First-principles data

TiSi2-type TiGe2(010) surface, 10.7 Å thick layer
functional: r2SCAN meta-GGA
E_surf: 1.32 J/m^2

Ge3Si(001) surface [P2_1/m], d_slab = 13.0 Å, hydrogen termination
functional: HSE06 hybrid DFT
computed E_g^dir: 1.107 eV
γ (relative to bulk and molecular H2): 0.260 J/m^2

TaW3S5Se3 [P1], V_Se[0] center (site 1 of 3), relative to the pure elements, supercell of 24 atoms
functional: HSE06+D3(BJ)
remark: doubtful: it includes the strain energy of another functional's geometry
defect formation enthalpy ΔH_f: 4.00 eV

Ta4AlC3 MAX phase
functional: DFT-LDA
DOS within ~0.4 eV of E_F: 0.314 states/eV per atom

W2MoS4Se2 [P-6m2]
functional: DD-RSH-CAM
computed largest E_g near the Fermi energy: 1.482 eV
computed E_gap (HOMO-LUMO): 1.482 eV

Ti3Rh(001) surface [Cmcm], 13.1 Å thick layer
functional: PET-OMAD-S (machine-learned potential)
E_surf: 2.00 J/m^2

LiNbO3-type LiTaO3, Sb_Li center, 1/14 substitution
functional: HSE06 hybrid DFT
computed largest E_g near the Fermi energy: 3.311 eV
computed E_gap (HOMO-LUMO): 0.000 eV
lab value: undoped LiTaO3 (R3c): band gap = 4.7 eV

La3Pt4Zn4 [C2/m]
functional: HSEsol
DOS within ~0.4 eV of E_F: 0.425 states/eV per atom

SrBi2HfS6 [R3]
functional: MACE-MPA-0 (machine-learned potential)
bulk modulus B_0: 52 GPa

Ge7SSe5Te [Cm]
functional: HSE06 hybrid DFT
computed largest E_g near the Fermi energy: 0.392 eV
computed E_gap (HOMO-LUMO): 0.392 eV

Zr5SnGe2 [Fmmm], Ga_Sn center, 1/4 substitution
functional: r²SCAN-L
DOS within ~0.4 eV of E_F: 0.974 states/eV per atom

HfVS4 [P-3m1], Ti_V center, 1/6 substitution
functional: SevenNet-0 (machine-learned potential)
remark: doubtful: it includes the strain energy of another functional's geometry
ΔE_sub: -1.68 eV

Ba2NiF6(10-10) surface [P-3m1], 9.9 Å thick layer
functional: DFT (PBEsol)
maximum local spin moment: 1.652 μ_B

MnCo4Ga3 [R-3m]
functional: MGGAC
DOS within ~0.4 eV of E_F: 0.592 states/eV per atom
spin polarization near the Fermi level: 1.31 %
maximum local spin moment: 3.479 μ_B

Pt9In2Bi [P4/mmm], Sb_Bi center, 1/4 substitution
functional: DFT (PBEsol)
ΔE_sub: -0.70 eV

Y3PtPd2Sn3 [P-62m], (10-10) surface, 6.4 Å film
functional: HSEsol
computed E_g: 0.00 eV